When the surface reaction Al(C₂H₅)F₂_ads → AlF₂_ads + C₂H₅_ads on Al₃Ta(110), Al termination is calculated with harmonic transition-state theory on RPBE//rev-vdW-DF2, the log10(k_f/s⁻¹) at 200 °C is 3.3, the log10(k_f/s⁻¹) at 300 °C is 5.0, the log10(k_f/s⁻¹) at 400 °C is 6.2, the log10 of the reverse reaction rate per site in s⁻¹ at unit coverages and 300 °C is 9.9 and the log10 of the reactive sticking coefficient at 300 °C is -1.7.
We ran r2SCAN+rVV10 on one triplet O2 molecule in hydrogenated amorphous silicon, with 10% H (modelled as H12Si108) (at one cell's lowest site, centred 2.22 Å from the nearest atom of the undisturbed glass, closest contact O to H 2.35 Å) (remark: not checked against measurements; a learned potential made the glass; the search can miss sites where the gas takes an electron or reacts; for the intact gas, which may also react with the glass) and found that its E_sol (vs. free gas, < 0 if bound) is -0.04 eV and its ΔZPE of dissolution is 0.02 eV.
We ran r2SCAN + harmonic transition-state theory on an O vacancy near the interface of amorphous Al2O3 on amorphous InGa3Zn2O8 (5.2 Å into the amorphous Al2O3 from interface 1, total charge +2, reaction: H in the O vacancy + H on a nearby anion → the vacancy + H2) (remark: one path at one site in one model; the H2 is bound to the site; the reactants have a lower arrangement; only H's modes are counted; no tunnelling; not checked against measurements) and found that its forward H/D kinetic isotope effect at 125 °C is 2.5 and its forward H/D kinetic isotope effect at 400 °C is 1.7.
We ran LAK on a Ru vacancy in a stack of amorphous HfO2 between Ru(0001) electrodes (electrode site coordinated to 12 Ru, 4.2 Å in from interface 1, density per area 10.5×10¹³ cm⁻²) (remark: one site in one model; far spins add noise; not checked against measurements) and found that its formation energy at the electrode's Fermi level (against hcp Ru) is 2.18 eV.
When an O atom (bonded to 2 Ga and 1 Zn; 2.91 Å from the defect) at an O vacancy holding one H (charge +1; as H on metal; the missing O was bonded to 2 Ga and 2 Zn; nearest metals Ga at 1.7 Å, Zn at 2.5 Å, Zn at 2.7 Å, Zn at 3.4 Å and Ga at 3.6 Å) in amorphous Ga-Zn-O with Ga:Zn = 1:2 is calculated with r²SCAN (remark: not checked against measurements; a learned potential made the glass; includes a lasting rearrangement of the glass; without the cell's charged background, about 0.2 eV higher per unit of positive charge; with the core hole its sign may differ), the initial-state O 1s binding energy relative to the average for oxygen in the defect-free film is 0.13 eV and the defect-induced initial-state shift in the O 1s binding energy of the same atom is -0.33 eV.
We ran B3LYP-D4/C-PCM on the first intermediate in the aqueous cleavage of the Si-O bond of SiH3-OSiH3 (a cluster model of hydrogen silsesquioxane) by HF (3 further explicit waters, etchant at 1 mol/L, associative path; at this point: adduct) and found that its r(Si–O_leaving) is 1.820 Å, its d(Si–F) of the new bond is 1.841 Å and its new bond–leaving group bond angle is 175 deg.
We ran HSE06 ΔSCF on an O atom (bonded to 1 Si at 1.64 Å and 2 Hf at 2.15 to 2.19 Å; 2.4 Å from the defect's centre; 0.2 Å into the amorphous SiO2 from the interface) at an O vacancy (charge -1; spin moment 1 μB; 0.5 Å into the monoclinic HfO2 from the interface) in a stack of m-HfO₂(001)/a-SiO₂ heterostructure (remark: atoms' shifts narrowly missed their lab check; one small model of the interface; the mean of any spin-split line) and found that its O 1s BE shift vs. the same atom without the defect is -0.49 eV.
When the gas-phase dissociative electron attachment e⁻ + Ru(allyl)Cl(CO)2 → Ru(allyl)(CO)2 + Cl⁻ is calculated with PBE0-D3(BJ)//ωB97X-D3(BJ) (remark: not checked against measurements), the thermochemical reaction threshold ΔE(0 K) is -0.49 eV.
When S replacing O (SO) in tetragonal zirconia (chemical potentials referenced to the elemental phases) is calculated with r2SCAN with HSE06 band edges (remark: not checked against measurements), the formation energy with the Fermi level at midgap is 5.53 eV and the most stable charge state with the Fermi level at midgap is 0.00 e.
When an O atom (neighbours Zn at 1.98 Å (which has 4 O), Zn at 2.08 Å (4 O), In at 2.14 Å (6 O), In at 2.16 Å (6 O)) in amorphous In-Ga-Zn oxide (In:Ga:Zn = 3:1:2) (defect-free, quenched sample 6) is calculated with r²SCAN (remark: not checked against measurements; a learned potential made the glass), the initial-state O 1s binding energy relative to the average for oxygen in the defect-free film is -0.04 eV.
We ran DD-r2SCAN on W on Hf's site next to a vacancy of Hf in HfZrO4 (Pc) (an ordered alloy, in its lowest form at each charge) (remark: not checked against measurements) and found that its ΔV_rel (q = -2, E_F = E_V) is 3.5 Å3, its relaxation volume of the defect with charge -2, electron chemical potential at the CBM is -0.9 Å3, its sensitivity of the defect formation energy to biaxial tensile strain in the (001) plane, charge state -2, electron chemical potential at the VBM is -30 meV/% and its strain coefficient of the formation energy for uniaxial stress along [100], tension positive, charge state q = -2, E_F = VBM is 16 meV/%.
We ran PBEsol on HSE06 geometries on a substitutional Mg impurity (MgSi) in silicon (charge -1, spin 1/2, about C3v symmetry, nucleus: Si with 4 Si at 2.34 to 2.36 Å, 6.17 Å from the atom with the most spin, mean of 3 alike) and found that its net spin within the atom's Voronoi cell is 0.018 electrons.
We ran r2SCAN+rVV10//rev-vdW-DF2 on scission of surface-bound CH₃C(C)C into surface-bound CH₃CC and a carbon adatom on Ir(111) (remark: not checked against measurements) and found that its ΔE_rxn (species adsorbed separately) is -0.06 eV.
When an O atom (bonded to 1 In and 3 Zn; 2.54 Å from the defect) at an O vacancy (charge +2; the missing O was bonded to 1 In and 3 Zn; nearest metals Zn at 2.1 Å, In at 2.2 Å, Zn at 2.7 Å, Zn at 2.8 Å and Ga at 3.3 Å) in low-density amorphous InGaZnO₄ (5.53 g/cm³) is calculated with r²SCAN (remark: such values missed their lab check; a learned potential made the glass), the nuclear quadrupole coupling constant C_Q of ¹⁷O is -3.42 MHz and the η (EFG) is 0.70.
When Mo-doped polar orthorhombic (Pca2_1) ZrO₂ with Mo on 12.5% of the cation sites and compensating vacancies on 6.25% of the cation sites (σ = 0, Zr₂₆Mo₄O₆₄ SQS (one configuration), monodomain, direction 1 = longest axis, direction 3 = +P defined from the fluorite structure) is calculated with LDA (remark: not checked against measurements; functionals disagree widely), the e33 is -1.33 C/m².
When gaseous SiF2Cl (name: chlorodifluorosilyl radical) is calculated with CCSD(T)//ωB97X-D3(BJ) (remark: not checked against measurements), the first vertical ionization energy is 10.00 eV, the electron affinity at the fixed neutral geometry is 1.72 eV and the vertical photodetachment energy of the anion is 3.53 eV.